DFT results

Crystal & Case & Functional & Remark & Result \\
\hline
am-InGaZnO4 & O atom (bonded to 2 In, 1 Ga and 1 Zn; 3.19 Å from the defect) at an O vacancy holding two H (charge 0; as two H on metals; the missing O was bonded to 3 In and 1 Zn; nearest metals In at 2.1 Å, In at 2.3 Å, Zn at 2.3 Å, In at 2.4 Å and Zn at 2.9 Å) & HSE06 on r2SCAN geometries & such values missed their lab check; a learned potential made the glass; includes a lasting rearrangement of the glass & quadrupole coupling C_Q of ¹⁷O -2.88 MHz \\
amorphous phase of In-Ga-Zn-O with 1:1:2 cation stoichiometry & O atom (bonded to 1 In and 3 Zn; 3.42 Å from the defect) at an O vacancy holding one H (charge +1; as H on metal; the missing O was bonded to 1 In, 1 Ga and 2 Zn; nearest metals In at 2.0 Å, Zn at 2.3 Å, Zn at 2.4 Å, Ga at 2.7 Å and Zn at 3.5 Å) & r²SCAN & such values missed their lab check; a learned potential made the glass; includes a lasting rearrangement of the glass & quadrupole coupling C_Q of ¹⁷O -3.18 MHz; field-gradient asymmetry η 0.52 \\
amorphous In-Ga-O with In:Ga = 2:1 & O atom (bonded to 3 In and 1 Ga at 1.90 to 2.45 Å), defect-free, quenched sample 2 & LAK on r2SCAN geometries & such values missed their lab check; a learned potential made the glass & quadrupole coupling C_Q of ¹⁷O 1.59 MHz \\
amorphous In-Ga-Zn oxide (In:Ga:Zn = 5:1:3) & O atom (bonded to 2 In and 1 Zn; to 2 In and 2 Zn without the defect; 2.71 Å from the defect) at an O vacancy (charge +2; the missing O was bonded to 1 Ga and 2 Zn; nearest metals Zn at 2.4 Å, Ga at 2.5 Å, Zn at 2.7 Å, Zn at 3.0 Å and Zn at 3.4 Å) & r²SCAN & such values missed their lab check; a learned potential made the glass; includes a lasting rearrangement of the glass & quadrupole coupling C_Q of ¹⁷O 4.86 MHz; field-gradient asymmetry η 0.87 \\
amorphous phase of In-Ga-Zn-O with 1:3:6 cation stoichiometry & O atom (bonded to 4 Zn at 1.93 to 2.13 Å), defect-free, quenched sample 2 & r2SCAN with semicore states & such values missed their lab check; a learned potential made the glass & quadrupole coupling C_Q of ¹⁷O 2.59 MHz \\
amorphous phase of In-Ga-Zn-O with 1:1:4 cation stoichiometry & O atom (bonded to 1 Ga and 3 Zn at 1.86 to 2.09 Å), defect-free, quenched sample 1 & r2SCAN with semicore states & such values missed their lab check; a learned potential made the glass & quadrupole coupling C_Q of ¹⁷O 2.16 MHz \\
amorphous In-Ga-O with In:Ga = 1:2 & O atom (bonded to 3 Ga at 1.86 to 1.91 Å), defect-free, quenched sample 2 & r2SCAN with semicore states & such values missed their lab check; a learned potential made the glass & quadrupole coupling C_Q of ¹⁷O 6.70 MHz \\
amorphous Ga-Zn-O with Ga:Zn = 1:1 & O atom (bonded to 1 Ga and 3 Zn; 2.39 Å from the defect) at an O vacancy (charge +2; the missing O was bonded to 2 Ga and 1 Zn; nearest metals Ga at 1.9 Å, Ga at 2.0 Å, Zn at 2.2 Å, Zn at 3.1 Å and Ga at 3.2 Å) & r²SCAN & such values missed their lab check; a learned potential made the glass & quadrupole coupling C_Q of ¹⁷O -3.35 MHz; field-gradient asymmetry η 0.69 \\
amorphous phase of In-Ga-Zn-O with 2:1:1 cation stoichiometry & O atom (bonded to 2 In and 1 Ga; 2.94 Å from the defect) at an O vacancy holding one H (charge +1; as H on metal; the missing O was bonded to 3 In and 1 Zn; nearest metals Zn at 1.9 Å, In at 2.1 Å, In at 2.5 Å, In at 2.6 Å and Zn at 3.5 Å) & r²SCAN & such values missed their lab check; a learned potential made the glass & quadrupole coupling C_Q of ¹⁷O 4.80 MHz; field-gradient asymmetry η 0.57 \\
amorphous In-Zn-O with In:Zn = 2:1 & O atom (bonded to 4 In at 2.15 to 2.21 Å), defect-free, quenched sample 2 & r²SCAN & such values missed their lab check; a learned potential made the glass & quadrupole coupling C_Q of ¹⁷O 1.99 MHz; field-gradient asymmetry η 0.20 \\
amorphous phase of In-Ga-Zn-O with 1:3:2 cation stoichiometry & O atom (bonded to 2 Ga and 2 Zn; 2.77 Å from the defect) at an O vacancy holding one H (charge -1; as H on metal; the missing O was bonded to 1 In and 2 Ga; nearest metals Ga at 1.8 Å, Ga at 2.0 Å, Ga at 2.8 Å, In at 3.0 Å and Zn at 3.3 Å) & LAK on r2SCAN geometries & such values missed their lab check; a learned potential made the glass; metals trap two of the electrons, and in HSE06 such forms are almost never as stable as charge +1; includes a lasting rearrangement of the glass & quadrupole coupling C_Q of ¹⁷O 3.37 MHz \\
amorphous In-Ga-Zn oxide (In:Ga:Zn = 2:1:2) & O atom (bonded to 2 In, 1 Ga and 1 Zn; 2.91 Å from the defect) at interstitial H (charge -1; as a hydroxyl; nearest metals Ga at 2.3 Å, In at 2.4 Å, In at 2.6 Å, Zn at 2.7 Å and In at 2.9 Å) & LAK on r2SCAN geometries & such values missed their lab check; a learned potential made the glass; metals trap two of the electrons, and in HSE06 such forms are almost never as stable as charge +1 & quadrupole coupling C_Q of ¹⁷O 1.12 MHz \\
amorphous In-Ga oxide (In:Ga = 1:1) & O atom (bonded to 3 In and 1 Ga; to 2 In and 1 Ga without the defect; 2.48 Å from the defect) at an O vacancy (charge +2; the missing O was bonded to 2 In and 1 Ga; nearest metals In at 2.1 Å, Ga at 2.5 Å, In at 2.6 Å, In at 3.2 Å and In at 3.3 Å) & LAK on r2SCAN geometries & such values missed their lab check; a learned potential made the glass; includes a lasting rearrangement of the glass & quadrupole coupling C_Q of ¹⁷O 3.40 MHz \\
amorphous In-Zn-O with In:Zn = 1:2 & O atom (bonded to 2 In and 2 Zn; 3.87 Å from the defect) at interstitial H (charge -1; as a hydroxyl; nearest metals Zn at 2.3 Å, Zn at 2.4 Å, Zn at 2.5 Å, In at 2.8 Å and Zn at 3.0 Å) & r²SCAN & such values missed their lab check; a learned potential made the glass; metals trap two of the electrons, and in HSE06 such forms are almost never as stable as charge +1 & quadrupole coupling C_Q of ¹⁷O 2.77 MHz; field-gradient asymmetry η 0.72 \\
amorphous phase of In-Ga-Zn-O with 10:1:1 cation stoichiometry & O atom (bonded to 3 In; 2.51 Å from the defect) at an O vacancy (charge +2; the missing O was bonded to 4 In; nearest metals In at 2.2 Å, In at 2.5 Å, In at 2.6 Å, In at 2.6 Å and In at 3.7 Å) & r²SCAN & such values missed their lab check; a learned potential made the glass & quadrupole coupling C_Q of ¹⁷O 6.14 MHz; field-gradient asymmetry η 0.20 \\
amorphous In-Ga-Zn oxide (In:Ga:Zn = 4:1:1) & O atom (bonded to 4 In; 2.34 Å from the defect) at an O vacancy (charge +2; the missing O was bonded to 3 In and 1 Ga; nearest metals Ga at 1.6 Å, In at 2.1 Å, In at 2.5 Å, In at 2.8 Å and In at 3.3 Å) & HSE06 on r2SCAN geometries & such values missed their lab check; a learned potential made the glass & quadrupole coupling C_Q of ¹⁷O 2.25 MHz \\
amorphous phase of In-Ga-Zn-O with 4:2:3 cation stoichiometry & O atom (bonded to 3 In and 1 Ga at 2.12 to 2.29 Å), defect-free, quenched sample 3 & r2SCAN with semicore states & such values missed their lab check; a learned potential made the glass & quadrupole coupling C_Q of ¹⁷O 2.17 MHz \\
amorphous phase of In-Ga-Zn-O with 5:1:6 cation stoichiometry & O atom (bonded to 3 In and 1 Zn; 3.45 Å from the defect) at an O vacancy (charge 0; the missing O was bonded to 1 In, 1 Ga and 2 Zn; nearest metals Ga at 1.5 Å, In at 2.0 Å, Zn at 2.1 Å, Zn at 2.8 Å and Zn at 2.9 Å) & r²SCAN & such values missed their lab check; a learned potential made the glass & quadrupole coupling C_Q of ¹⁷O 2.49 MHz; field-gradient asymmetry η 0.36 \\
amorphous phase of In-Ga-Zn-O with 3:1:1 cation stoichiometry & O atom (bonded to 3 In and 1 Ga at 1.85 to 2.43 Å), defect-free, quenched sample 1 & r2SCAN with semicore states & such values missed their lab check; a learned potential made the glass & quadrupole coupling C_Q of ¹⁷O 2.99 MHz \\
amorphous phase of In-Ga-Zn-O with 1:2:1 cation stoichiometry & O atom (bonded to 1 In and 2 Ga; 2.83 Å from the defect) at interstitial H (charge -1; as H on metal; nearest metals Zn at 1.6 Å, Ga at 1.8 Å, In at 3.1 Å, Ga at 3.2 Å and Ga at 3.2 Å) & r²SCAN & such values missed their lab check; a learned potential made the glass; usually not the lowest form at this charge & quadrupole coupling C_Q of ¹⁷O 6.32 MHz; field-gradient asymmetry η 0.16 \\
amorphous In-Ga oxide (In:Ga = 1:5) & O atom (bonded to 1 In and 2 Ga; 3.34 Å from the defect) at an O vacancy (charge +2; the missing O was bonded to 3 Ga; nearest metals Ga at 2.1 Å, Ga at 2.6 Å, Ga at 2.7 Å, Ga at 3.1 Å and Ga at 3.4 Å) & r²SCAN & such values missed their lab check; a learned potential made the glass; includes a lasting rearrangement of the glass & quadrupole coupling C_Q of ¹⁷O 4.83 MHz; field-gradient asymmetry η 0.18 \\
amorphous In-Zn-O with In:Zn = 1:3 & O atom (bonded to 1 In and 3 Zn at 1.97 to 2.08 Å), defect-free, quenched sample 4 & r2SCAN with semicore states & such values missed their lab check; a learned potential made the glass & quadrupole coupling C_Q of ¹⁷O -2.14 MHz \\
amorphous In-Ga-Zn oxide (In:Ga:Zn = 3:2:1) & O atom (bonded to 1 In and 2 Ga; 3.94 Å from the defect) at an O vacancy holding one H (charge +1; as H on metal; the missing O was bonded to 2 In and 2 Ga; nearest metals Ga at 2.1 Å, In at 2.2 Å, In at 2.2 Å, Ga at 2.4 Å and In at 3.5 Å) & HSE06 on r2SCAN geometries & such values missed their lab check; a learned potential made the glass & quadrupole coupling C_Q of ¹⁷O 3.10 MHz \\
amorphous phase of In-Ga-Zn-O with 2:2:1 cation stoichiometry & O atom (bonded to 2 In and 1 Ga at 1.87 to 2.17 Å), defect-free, quenched sample 7 & r2SCAN with semicore states & such values missed their lab check; a learned potential made the glass & quadrupole coupling C_Q of ¹⁷O 5.54 MHz \\
amorphous phase of In-Ga-Zn-O with 3:1:2 cation stoichiometry & O atom (bonded to 1 In, 1 Ga and 2 Zn at 1.85 to 2.39 Å), defect-free, quenched sample 3 & HSE06 on r2SCAN geometries & such values missed their lab check; a learned potential made the glass & quadrupole coupling C_Q of ¹⁷O -4.04 MHz \\
amorphous In-Zn-O with In:Zn = 5:1 & O atom (bonded to 3 In; 2.99 Å from the defect) at interstitial H (charge -1; as a hydroxyl; nearest metals In at 2.5 Å, In at 2.6 Å, In at 2.6 Å, In at 2.7 Å and In at 3.0 Å) & HSE06 on r2SCAN geometries & such values missed their lab check; a learned potential made the glass; it may ionize in a larger cell; metals trap two of the electrons, and in HSE06 such forms are almost never as stable as charge +1; includes a lasting rearrangement of the glass & quadrupole coupling C_Q of ¹⁷O -3.83 MHz \\
amorphous phase of In-Ga-Zn-O with 2:3:1 cation stoichiometry & O atom (bonded to 2 In, 1 Ga and 1 Zn; 3.70 Å from the defect) at an O vacancy (charge 0; the missing O was bonded to 1 In, 1 Ga and 1 Zn; nearest metals Ga at 1.4 Å, Zn at 2.0 Å, In at 2.0 Å, In at 3.3 Å and Zn at 3.4 Å) & HSE06 on r2SCAN geometries & such values missed their lab check; a learned potential made the glass & quadrupole coupling C_Q of ¹⁷O -3.58 MHz \\
amorphous Ga-Zn-O with Ga:Zn = 2:1 & O atom (bonded to 1 Ga and 2 Zn at 1.82 to 1.94 Å), defect-free, quenched sample 1 & LAK on r2SCAN geometries & such values missed their lab check; a learned potential made the glass & quadrupole coupling C_Q of ¹⁷O 4.05 MHz \\
amorphous Ga-Zn-O with Ga:Zn = 5:1 & O atom (bonded to 3 Ga; 2.62 Å from the defect) at interstitial H (charge -1; as a hydroxyl; nearest metals Ga at 2.3 Å, Zn at 2.8 Å, Ga at 3.0 Å, Ga at 3.1 Å and Ga at 3.1 Å) & LAK on r2SCAN geometries & such values missed their lab check; a learned potential made the glass; metals trap two of the electrons, and in HSE06 such forms are almost never as stable as charge +1 & quadrupole coupling C_Q of ¹⁷O 4.69 MHz \\
amorphous Ga-Zn oxide (Ga:Zn = 1:5) & O atom (bonded to 1 Ga and 3 Zn at 1.86 to 2.19 Å), defect-free, quenched sample 1 & HSE06 on r2SCAN geometries & such values missed their lab check; a learned potential made the glass & quadrupole coupling C_Q of ¹⁷O -2.33 MHz \\